PET-OMat-S (machine-learned potential) gives layered rock-salt sodium indate (at the lattice parameters of CuInO$_2$) a lowest optical phonon frequency at Γ (imaginary shown as negative) of -267.1 cm^-1. PBE predicts that orthorhombic ScTaO$_4$ (scandium orthotantalate) in Cmmm has a lowest optical phonon frequency at Γ (imaginary shown as negative) of -42.92 cm^-1, an average high-frequency dielectric constant of 5.282 and a mean long-wavelength refractive index of 2.298. MACE-MPA-0 (machine-learned potential) predicts that ZrTi3Si3Ge in Pm has a lowest optical phonon frequency at Γ (imaginary shown as negative) of 122.1 cm^-1. PBE gives Li2TaNbO6 in C2 a lowest optical phonon frequency at Γ (imaginary shown as negative) of 71.20 cm^-1. MACE-MPA-0 (machine-learned potential) gives trigonal ordered W$_{0.5}$Mo$_{0.5}$N in P3m1 (uniaxially strained by +2.25% along [0001], zero transverse strain) a lowest optical phonon frequency at Γ (imaginary shown as negative) of 83.50 cm^-1. SevenNet-l3i5 (machine-learned potential) predicts that TaW6 in Fmmm has a lowest optical phonon frequency at Γ (imaginary shown as negative) of 35.34 cm^-1. SevenNet-0 (machine-learned potential) gives B20 CoSi in P213 a lowest optical phonon frequency at Γ (imaginary shown as negative) of 173.3 cm^-1. MACE-MPA-0 (machine-learned potential) predicts that Nb3CN2 in R32 has a lowest optical phonon frequency at Γ (imaginary shown as negative) of 206.8 cm^-1. SevenNet-0 (machine-learned potential) gives tetragonal V$_2$NbTaO$_{10}$ in P4 a lowest optical phonon frequency at Γ (imaginary shown as negative) of 48.85 cm^-1. PBEsol gives trigonal MgSiNSb in P3m1 (-2% [0001] uniaxial strain) a lowest optical phonon frequency at Γ (imaginary shown as negative) of 113.7 cm^-1. SevenNet-0 (machine-learned potential) gives tetragonal Sc$_3$Ge$_2$N$_3$O$_4$ in I$\bar{4}$m2 a lowest optical phonon frequency at Γ (imaginary shown as negative) of -265.1 cm^-1. SevenNet-l3i5 (machine-learned potential) predicts that hexagonal MgAu$_4$Ge in P$\bar{6}$m2 has a lowest optical phonon frequency at Γ (imaginary shown as negative) of 17.73 cm^-1.